Simulation summary

| Formula | Space group | System | Theory | Remark | Defect formation enthalpy ΔHf [eV] |
|---|---|---|---|---|---|
| A15 Ti3Hg | - | neutral mercury-site vacancy, 32-atom supercell, Ti-rich conditions | RPBE | doubtful: it includes the strain energy of another functional's geometry | 2.86 |
| Bi2Sb2Se3Te3 | Cm | neutral Te-on-Bi antisite (next to 3 Se and 3 Te), 30-atom cell, from the pure elements | PBE+D3(BJ) | - | 1.24 |